Al3N2P [P31m] / PET-OMat-S (machine-learned potential) (remark: without LO-TO splitting) / highest zone-center phonon 706 cm⁻¹
trigonal Zr3C2 [P-3m1] / HSE06 (remark: without LO-TO splitting) / highest zone-center phonon 579 cm⁻¹
orthorhombic HfZr2TiN4 [Pmm2] / GGA-PBEsol (remark: without LO-TO splitting) / highest zone-center phonon 683 cm⁻¹
cubic Hf2MoPt [Fm-3m] / GGA-PBEsol (remark: without LO-TO splitting) / highest zone-center phonon 197 cm⁻¹
PtS2Cl2 [C2/m], +2.4% uniaxial strain along [010], other dimensions held / HSE06+D3 (remark: without LO-TO splitting) / highest zone-center phonon 481 cm⁻¹
trigonal Sn3TeS2Se3 [P3m1] / r2SCAN+D3(BJ) (remark: without LO-TO splitting) / highest zone-center phonon 323 cm⁻¹
monoclinic Pb2CdS2Se [Cm], +2% biaxial strain parallel to (001) / GGA-PBEsol (remark: without LO-TO splitting) / highest zone-center phonon 247 cm⁻¹
tetragonal NbWMo2 [P4/mmm] / PET-OMAD-S (machine-learned potential) (remark: without LO-TO splitting) / highest zone-center phonon 267 cm⁻¹